First-principles data

Calculations on the reaction HF* → F* + H* on Mo/N-terminated β-Mo2N(001) with rev-vdW-DF2 yield a length of the breaking F-H bond in the transition state of 1.16 angstrom, an abs(ν_imag) at the TS, rigid slab of 776 cm-1, a net Bader charge on the adsorbate in the activated complex of -0.45 e and a zero-point energy contribution to the forward activation barrier of -0.14 eV.